HSE06 (partly with r2SCAN force constants) + T-matrix gives the Coᵢ defect in 3C-carborundum in F-43m (net charge: +1, number of unpaired electrons: 2) (remark: not checked against measurements; the defect's scattering is probably a little low; a charged defect's resonance can depend on the cell's size; leaves out scattering by the defect's spin or reorientation; from a small supercell, whose images affect the defect strongly) a minimum resonant phonon-scattering frequency, sharp or broad, from the phase shifts δ(ω) of 4.4 THz. PBEsol (partly with r2SCAN force constants) + T-matrix gives the Cu_In defect in bixbyite indium sesquioxide in Ia-3 (In position of site symmetry S₆, defect charge +2) (remark: not checked against measurements; the defect's scattering is probably a little low; a charged defect's resonance can depend on the cell's size; sensitive to a small gap between the defect's levels) a minimum resonant phonon-scattering frequency, sharp or broad, from the phase shifts δ(ω) of 4.5 THz. PBEsol (partly with r2SCAN force constants) + T-matrix predicts that interstitial N in MgO in Fm-3m (charge -1) (remark: not checked against measurements; the defect's scattering is probably a little low; a charged defect's resonance can depend on the cell's size; rough, as an atom is too loosely held to be harmonic) has a minimum resonant phonon-scattering frequency, sharp or broad, from the phase shifts δ(ω) of 1.7 THz.